With PET-MAD-S 1.6 (machine-learned potential), we obtain for Sb substituting for Ge (site 1 of 3) in Ge3Si (Pmma) (1 in 24) an energy of substitution of 0.73 eV.

With HSE06, we obtain for lutetium incorporated on the yttrium sublattice (LuY) (next to 2 As and 4 Se) in Y4AsSe3 (Pm-3m, cubic) (1 in every 16 substituted) an energy of substitution of 0.41 eV.

Calculations on gold incorporated on the germanium sublattice (AuGe) in chalcopyrite CdGeAs2 (1 in every 8 substituted) with HSE06 (remark: doubtful: it includes the strain energy of another functional's geometry) yield an energy of substitution of 2.18 eV.

Calculations on phosphorus incorporated on the oxygen sublattice (PO) (site 1 of 3) in a sheet of AsO2 (1 in every 16 substituted) with optPBE-vdW (remark: doubtful: it includes the strain energy of another functional's geometry) yield an energy of substitution of 3.25 eV.

Calculations on Li5CuO4 (lithium copper oxide) (C2/m, monoclinic) with WC yield a volume of 9.7 Å³ per atom.

Calculations on the (10-10) surface plane of MgAl2B6 (magnesium aluminum boride) (P6/mmm, hexagonal) (4.5 Å thin film) with PBEsol yield a DOS near EF (about ±0.2 eV) of 0.362 states/eV per atom.

With rVV10, we obtain for a neutral palladium self-interstitial (Pd_i) in PdNb2S6 (palladium niobium sulfide) (C2/m, monoclinic) (27 atoms per supercell) a DOS near EF (about ±0.4 eV) of 0.266 states/eV per atom.

Calculations on a neutral germanium-on-cobalt antisite (GeCo) in CoNiZnGe (cobalt nickel zinc germanide) (F-43m, cubic) (32-site supercell, all Δμ = 0 relative to the elemental phases) with PBEsol yield an E_form of 2.03 eV.

Calculations on SrAsP2 (P-1) with HSE06 yield a theoretical band gap Eg of 1.10 eV.

Calculations on CsZnInP2 (cesium zinc indium phosphide) (C2/m, monoclinic) with PBEsol yield a hole effective mass mh* harmonically averaged over directions of 0.672 m₀.

Calculations on a nanosheet of Ta2ReS5Se (Cm, monoclinic) (1-layer-thick film) with r2SCAN+rVV10 (remark: doubtful) yield a WF of 6.06 eV.

With r2SCAN+D3(BJ), we obtain for a nanosheet of Bi5SbS4Te5 (Cm, monoclinic) (2-layer slab) a cleavage energy of 0.30 J m-2.

Calculations on the (0001) surface plane of intermetallic CoNi2Al4 (R-3m, rhombohedral) (12.9 Å thin film) with PBEsol yield a WF of 4.32 eV.

Calculations on Ga2Te5 (gallium telluride) (C2/m, monoclinic) with r2SCAN+D4 yield a CBM effective mass of 0.43 m₀.

Calculations on copper incorporated on the gold sublattice (CuAu) in intermetallic Zr2PdAu (P4/mmm, tetragonal) (1 in every 8 substituted) with r2SCAN+SOC yield an energy of substitution of 1.05 eV.

With r2SCAN+SOC, we obtain for a nanosheet of ThBrCl (P2_1/m, monoclinic) (1-layer-thick film) a WF of 4.74 eV.

With r2SCAN, we obtain for tungsten incorporated on the indium sublattice (WIn) in damiaoite (PtIn2) (1 in every 16 substituted) an energy of substitution of 2.61 eV.

Calculations on antimony incorporated on the tin sublattice (SbSn) in Nb3Mo3SnGe (niobium molybdenum tin germanide) (R3, rhombohedral) (1 in every 4 substituted) with HSE12 yield a DOS near EF (about ±0.4 eV) of 0.300 states/eV per atom.

Calculations on Ca2MoO5 (C2) with PBEsol (remark: without LO-TO splitting) yield a highest phonon wavenumber at q = 0 (without LO–TO splitting) of 800 cm^-1.

Calculations on indium incorporated on the tin sublattice (InSn) (next to 5 S and 1 Te) in Sn4S6SeTe (Cm, monoclinic) (1 in every 8 substituted) with r2SCAN+rVV10 yield a net spin magnetization integrated over the cell of 1 Bohr magnetons and a largest atomic spin magnetic moment of 0.329 Bohr magnetons.

Calculations on Hf3Ni2Ge3 (hafnium nickel germanide) (Cmcm, orthorhombic) with TM (remark: doubtful: it includes the strain energy of another functional's geometry) yield a ΔEf of -0.83 eV atom⁻¹.

Calculations on the (001) surface plane of BaSiSe3 (C2/m, monoclinic) (10.7 Å thin film) with HSE06 yield an electron affinity (EA) of 2.32 eV.

Calculations on the (110) surface of WMnFeAl (F-43m) (4.1 Å film) with HSE06 yield a theoretical band gap Eg of 0.00 eV.

With HSE06, we obtain for a neutral tantalum-on-titanium antisite (TaTi) in Ta2TiC3 (tantalum titanium carbide) (P-3m1, trigonal) (48-site supercell, all Δμ = 0 relative to the elemental phases) (remark: doubtful: it includes the strain energy of another functional's geometry) an E_form of 0.33 eV.

Calculations on intermetallic CoAg4Cu3 (P3m1, trigonal) with EAM (force field) yield a VRH shear modulus G of 35.54 GPa, a VRH Young's modulus of 96.99 GPa, an elastic constant C11 of 172.2 GPa, an elastic constant C12 of 106.2 GPa, an elastic constant C13 of 82.38 GPa and an elastic constant C33 of 187.1 GPa.

With HSE06, we obtain for Fe2RuNi2Cu (C2) (remark: doubtful: it includes the strain energy of another functional's geometry) a ΔEf of 0.14 eV atom⁻¹.

With HSE06, we obtain for a neutral O interstitial in Ag2CuSnS4 (I-4) (32-atom cell) a DOS near EF (about ±0.4 eV) of 0.440 states/eV per atom.

With r2SCAN, we obtain for a neutral palladium self-interstitial (Pd_i) in NaPdTl2F6 (sodium palladium thallium fluoride) (I4/mmm, tetragonal) (30 atoms per supercell) a DOS near EF (about ±0.4 eV) of 0.263 states/eV per atom.

Calculations on Ca6AuSb2 (calcium gold antimonide) (P-62m, hexagonal) with PET-OMat-S (machine-learned potential) yield a lowest ω_opt(Γ) (< 0 if imaginary) of 61.26 cm^-1.

Calculations on lead incorporated on the aluminum sublattice (PbAl) (site 1 of 3) in intermetallic Hf2CoAl8 (Cmmm, orthorhombic) (1 in every 24 substituted) with HSE06 yield a DOS near EF (about ±0.4 eV) of 0.300 states/eV per atom.

With PET-OMat-S (machine-learned potential), we obtain for hafnium incorporated on the tantalum sublattice (HfTa) (site 2 of 2) in Ta2NbWSi8 (tantalum niobium tungsten silicide) (P2/m, monoclinic) (1 in every 8 substituted) an energy of substitution of 0.40 eV.

With LDA, we obtain for the (100) surface plane of GaAl2As3 (gallium aluminum arsenide) (Pmn2_1, orthorhombic) (4.0 Å thin film) a theoretical band gap Eg of 1.84 eV.